DFT results

DD-r²SCAN predicts that the Zn-Zr pair (Zn_In–Zr_In) in bixbyite diindium trioxide (minimum-energy configuration at every charge state) (remark: not checked against measurements) has a relaxation volume for q = +1, E_F at the VBM of -2.6 Å3 and a V_rel (q = +1, E_F = CBM) of 3.1 Å3. DD-r²SCAN gives the P-Sc pair (P_C–Sc_Si) in 4H-carborundum (minimum-energy configuration at every charge state) (remark: not checked against measurements) a relaxation volume ΔV_rel of the 0 charge state of 20.3 Å3, a strain derivative of the formation energy in charge state 0 under tensile biaxial strain in the (001) plane of -699 meV/% and a slope of defect formation energy vs. axial tensile strain, uniaxial stress in the [100] direction, q = 0 of -279 meV/%. r2SCAN predicts that an Au interstitial in theta-aluminum(III) oxide (C2/m, no. 12) (at the energy minimum of the migration path) (remark: a rival form or path lies close; not checked against measurements) has a relaxation volume for q = +1, E_F at the VBM of 20.3 Å3 and a V_rel (q = +1, E_F = CBM) of 27.4 Å3. DD-r²SCAN gives the Ge-vacancy pair (Ge_Si–V_Si) in α-quartz silicon(IV) oxide (P3₂21, no. 154) (minimum-energy configuration at every charge state) (remark: depends on the cell's size; not checked against measurements) a relaxation volume ΔV_rel of the 0 charge state of -5.2 Å3, a strain derivative of the formation energy in charge state 0 under tensile biaxial strain in the (001) plane of -92 meV/%, a dE_f/dε for uniaxial stress ∥ [100] (ε > 0 in tension, q = 0, min. over orientations) of -100 meV/% and a highest slope of formation energy vs. tensile strain among defect orientations, uniaxial stress along [100], charge 0 of 43 meV/%.